Computed values

## (110) surface of silicon with every outermost atom terminated by a single hydrogen atom, etch step (*Si)(*SiH)SiF2 + F2(g) → (*SiH)SiF3 + *SiF (F2 breaking the Si-Si back bond; once the site has reacted with 1 HF), 1.25 nm² cell
HSE06-D3(BJ)//r²SCAN+rVV10 results
remark: not checked against measurements
product energy relative to the separated reactants: -8.28 eV

## the reaction NH3* → NH2* + H* on Ir(211) precovered with 9.1 NH per nm², 1.09 nm² cell
rev-vdW-DF2 results
remark: not checked against measurements; the layer rearranges into a higher form than its reference, and a lower one may exist
ΔE_rxn (species adsorbed separately): 0.45 eV

## hydroxylated (0001) surface of wurtzite-type ZnO, bearing 5.6 bridging OH groups per square nanometre, reaction OH* + NH3 → NH2* + H2O (surface group's replacement), 1.08 nm² cell
r²SCAN+rVV10 results
remark: not checked against measurements; the polar slab has an unscreened field; the product isn't quite the equation's
reaction energy from separated reactants to separated products: 0.42 eV
E(adsorbed products) − E(separated reactants), before desorption: -0.71 eV
desorption energy of the gas-phase product: 1.13 eV

## Si0.5Ge0.5(100) (2×1) reconstruction with one H on each atom of the dimers, etch step H(g) → H (on its neighbour Si), with the surface's Ge-Si parted (the first reaction of H• near the Ge-Si back bond of (*Si)2GeH2; once the site has reacted with 1 H2), near the site: one Si atom starts bonded to Si at 2.36, Ge at 2.38, Ge at 2.39, Ge at 2.40 Å, 1.22 nm² cell
RPBE//r²SCAN+rVV10 results
remark: not checked against measurements; one random arrangement of the alloy
reaction energy relative to the separated reactants: -0.96 eV

## fluorinated silicate glass (SiOF) containing 7 at.% F (Si36F8O68 cell), reaction Si-F + H2S → Si-SH + HF of one molecule with one Si-F bond, at one 1.58 Å bond picked as typical, with the attacked Si bonded to F at 1.58, O at 1.60, O at 1.60 and O at 1.62 Å, and the leaving F to 1 Si
r²SCAN+rVV10 results
remark: this method missed its lab check on reaction energies; the glass is a bond-switching model
ΔEr (free gas + empty glass → reacted glass + free gaseous byproduct, < 0 if favorable): 1.02 eV

## the reaction MoOCl4* + SiCl3* → MoOCl3* + SiCl4* on Mo/Si-terminated tetragonal MoSi2(110)
rev-vdW-DF2 results
remark: this method puts whole depositions too far uphill
ΔE_rxn (species adsorbed separately): -0.29 eV

## elementary step SiH4* → SiH3* + H* on Cl-covered Rh(211) with 5.6 preadsorbed Cl atoms per nm², 1.07 nm² cell
optB88-vdW//rev-vdW-DF2 results
remark: not checked against measurements; an adsorbed state may be short-lived; only a state on top of the layer, and a chemisorbed one may have been missed; it may split as it lands
ΔE_rxn (species adsorbed separately): -1.85 eV

## amorphous SiOₓ with x = 1.75 (modelled as Si40O70), reaction Si-O + HCl → Si-Cl + H-O of one molecule with one Si-O bond, at one 1.62 Å bond picked as typical, with the attacked Si bonded to 3 O and 1 Si, and the leaving O to 2 Si at an angle of 156° to the bond
rev-vdW-DF2 on r²SCAN+rVV10 geometries results
remark: the same calculation in r2SCAN+rVV10 missed its lab check on reaction energies; the glass is a bond-switching model
ΔEr with respect to the isolated gas molecule and the empty glass host (exothermic if < 0): 1.04 eV

## PH3* → PH2* + H* on Cu(111)
RPBE//rev-vdW-DF2 results
remark: not checked against measurements
ΔE_rxn (species adsorbed separately): -0.03 eV

## (10-10) surface of β-Si3N4 terminated by NH2 (4.5 nm⁻²) and NH (4.5 nm⁻²), etch step (*N)3Si(NH2) + HF(g) + H2O(g) → (*N)3SiF + H2O(g) + NH3(g) (HF replacing NH2, with H2O as the proton's relay), 1.32 nm² cell
HSE06-D3(BJ)//r²SCAN+rVV10 with a ωB97M-V cluster correction results
remark: not checked against measurements
reaction energy from separated reactants to separated products: -0.90 eV
reaction energy ΔEr (free reactants to adsorbed products, desorption excluded): -1.94 eV

## dissociation of adsorbed CH3CH(CH2)NH2 into CH2CH(CH2)NH2* and H* on Al-terminated NiAl(100)
optB88-vdW//rev-vdW-DF2 results
remark: not checked against measurements
ΔE_rxn (species adsorbed separately): -0.43 eV

## the reaction CH3CHOH* → CH3CHO* + H* on Ni(111)
rev-vdW-DF2 results
remark: not checked against measurements
ΔE_rxn (species adsorbed separately): -0.49 eV

## Pt(CH3)2(CO)2* + O* -> Pt(CH3)2(CO)* + CO2* on Pt (111)
RPBE//rev-vdW-DF2 results
remark: this method puts whole depositions too far uphill
ΔE_rxn (species adsorbed separately): -1.04 eV

## H elimination from adsorbed cyclo[C(CH3)CH2CH2CH2CH] to cyclo[C(CH3)CH2CH2CHCH]* and H* on the ZrSi2(021) surface terminated by Si (axes c < a < b)
optB88-vdW//rev-vdW-DF2 results
remark: not checked against measurements
ΔE_rxn (species adsorbed separately): -0.22 eV

## dissociation of adsorbed CH3CH(CH3)NH2 into CH3CH(CH3)NH* and H* on Al-terminated Ni2Al3(10-11)
r²SCAN+rVV10//rev-vdW-DF2 results
remark: not checked against measurements
ΔE_rxn (species adsorbed separately): -0.96 eV

## GaAs(110):OH,H (one OH per top Ga, one H per top As), etch step *Ga + *AsH + HF(g) + NH3(g) → *Ga-F + *AsH-H + NH3(g) (HF splitting its H-F bond over Ga and AsH, with NH3 as the proton's relay), 1.35 nm² cell
HSE06-D3(BJ)//r²SCAN+rVV10 results
remark: not checked against measurements; an adsorbed atom ends beneath the surface; the surface is metastable, as it has a lower form
energy of the separated products relative to the separated reactants, at the most favourable site found: 0.11 eV

## reaction H2* → 2 H* on Si-terminated Mo3Si(110) precovered with 17.7 H per nm², 1.35 nm² cell
optB88-vdW//rev-vdW-DF2 results
remark: not checked against measurements; an adsorbed state may be short-lived; the layer rearranges into a higher form than its reference, and a lower one may exist; the search may have missed a lower arrangement of the layer
ΔE_rxn (species adsorbed separately): 0.24 eV

## Ta(110) with its terrace covered by 3.3 Br per nm², etch step *TaBr + *Br → TaBr2(g) (the Ta is an adatom, and takes Br from the terrace), 1.23 nm² cell
rev-vdW-DF2//r²SCAN+rVV10 results
remark: not checked against measurements; its electronic state is in doubt
ΔE_rxn (to adsorbed products): 0.35 eV
reaction energy to the most stable adsorbed product state found: 0.00 eV

## borophosphosilicate glass with three B and two P to 14 Si (modelled as Si28B6P4O75), reaction Si-O + HCl → Si-Cl + H-O of one molecule with one Si-O bond, mean over 3 typical bonds
r²SCAN on r²SCAN+rVV10 geometries results
remark: the same calculation in r2SCAN+rVV10 missed its lab check on reaction energies; the glass is a bond-switching model; at some sites the attacked bond doesn't fully break
ΔEr with respect to the isolated gas molecule and the empty glass host (exothermic if < 0): 1.41 eV

## (110) facet of CuCl, ligand transfer Cl* + BBr3 → Br* + BClBr2, which hands Br to a top Cu atom (originally bonded to 3 Cl), 1.60 nm² cell
r²SCAN+rVV10 results
remark: not checked against measurements; the ligand ends on another atom; the whole slab distorted, so it may not be the real surface
reaction energy from the separated reactants to the separated products: -0.09 eV

## amorphous LaAlO3, reaction La-O + CH3OH → La-OCH3 + H-O of one molecule with one La-O bond, at one 2.68 Å bond picked as typical, with the attacked La bonded to 6 O, and the leaving O to 1 Al and 3 La at angles of 92°, 100° and 141° to the bond
r²SCAN+rVV10 results
remark: this method missed its lab check on reaction energies; a learned potential made the glass; other bonds change too; the search is unsure in glasses with a metal; the attacked bond doesn't fully break
ΔEr with respect to the isolated gas molecule and the empty glass host (exothermic if < 0): 1.54 eV

## the reaction Al(C2H5)(Cp)* → Al(Cp)* + C2H5* on Al/Cu-terminated η2-CuAl(001) (axes b < c < a)
optB88-vdW//rev-vdW-DF2 results
remark: this method puts whole depositions too far uphill
ΔE_rxn (species adsorbed separately): -0.08 eV

## splitting of SiF3N(CH3)2* into N(CH3)2* and SiF3* on the (010) face of NiSi terminated by nickel and silicon (b the shortest axis, c the longest)
optB88-vdW//rev-vdW-DF2 results
remark: not checked against measurements
ΔE_rxn (species adsorbed separately): -0.69 eV

## hydrogenated amorphous silicon carbide (SiC:H) with 42% H (modelled as Si40C44H60), reaction Si-CH3 + H2S → Si-SH + CH4 of one molecule with one Si-CH3 bond, mean over 3 typical bonds
PBE0-D3(BJ) on r²SCAN+rVV10 geometries results
remark: the same calculation in r2SCAN+rVV10 missed its lab check on reaction energies; the glass is a bond-switching model
ΔEr (free gas + empty glass → reacted glass + free gaseous byproduct, < 0 if favorable): -0.92 eV

## hydroxylated monoclinic ZrO2(001), with 7.5 bridging OH per nm², reaction O-H* + O-Ta(NMe2)4* → (O)2Ta(NMe2)3* + HNMe2 (later ligand exchange; following O-H* + Ta(NMe2)5 → O-Ta(NMe2)4* + HNMe2; the grafted Ta is bonded to two O of the surface), 1.07 nm² cell
RPBE//r²SCAN+rVV10 results
remark: not checked against measurements; other bonds change too
E(separated products) − E(initial state): -2.03 eV
E_des of the gas-phase product: -0.84 eV

## clean InAs(110), etch step *AsH + HF(g) → F (on 1 In) + *AsH-H (HF splitting its H-F bond; once the site has reacted with 1 HF), 1.57 nm² cell
r²SCAN+rVV10 results
remark: not checked against measurements; the product is barely a minimum
product energy relative to the separated reactants: -0.06 eV

## reaction Ti(CH3NCH2)(N(CH3)2)3* → Ti(N(CH3)2)3* + CH3NCH2* on Si/Ti-terminated Ti5Si3(0001)
optB88-vdW//rev-vdW-DF2 results
remark: this method puts whole depositions too far uphill; the program warned about an electronic state
ΔE_rxn (species adsorbed separately): -1.34 eV

## Si52N56H16 supercell representing Si-rich amorphous SiN:H with 13 at% H, reaction Si-Si + NH3 → Si-NH2 + H-Si of one molecule with one Si-Si bond, at one 2.37 Å bond picked as typical, with the attacked Si bonded to 2 N and 2 Si, and the leaving Si to 1 H, 2 N and 1 Si at angles of 100°, 114° and 119° to the bond
PBE0-D3(BJ) on r²SCAN+rVV10 geometries results
remark: the same calculation in r2SCAN+rVV10 missed its lab check on reaction energies; the glass is a bond-switching model; other bonds change too
ΔEr with respect to the isolated gas molecule and the empty glass host (exothermic if < 0): 0.42 eV

## *Mo(NH2)Cl5 → *MoCl5 + *NH2 on β-Mo2N(001) (Mo/N-terminated)
RPBE//rev-vdW-DF2 results
remark: this method puts whole depositions too far uphill
ΔE_rxn (species adsorbed separately): -1.94 eV

## the reaction Zr(CH3)Cp2Cl* → ZrCp2Cl* + CH3* on Al-terminated D023-ZrAl3(110)
r²SCAN+rVV10//rev-vdW-DF2 results
remark: this method puts whole depositions too far uphill
ΔE_rxn (species adsorbed separately): -0.55 eV

## α-cristobalite SiO2(101) at a hydroxyl coverage of 4.9 nm⁻² (one OH per silanol Si), reaction O-Al(iBu)2* + NH3 → O-Al(iBu)(NH2)* + isobutane (co-reactant's ligand exchange; following O-H* + Al(iBu)3 → O-Al(iBu)2* + isobutane; the grafted Al is bonded to one O and one OH of the surface), 1.63 nm² cell
r²SCAN+rVV10 results
remark: not checked against measurements
reaction energy from separated reactants to separated products: -0.46 eV
final-state energy with the by-product desorbed, referenced to the isolated reactants (best site found): -1.24 eV
energy of reaction with all products still adsorbed, relative to the isolated reactants: -0.78 eV
E_des of the gas-phase product: 0.31 eV

## nitrogen loss from adsorbed HfNI2 (HfNI2* → HfI2* + N*) on the Hf/N-terminated HfN(100) slab
r²SCAN+rVV10//rev-vdW-DF2 results
remark: this method puts whole depositions too far uphill
ΔE_rxn (species adsorbed separately): 2.48 eV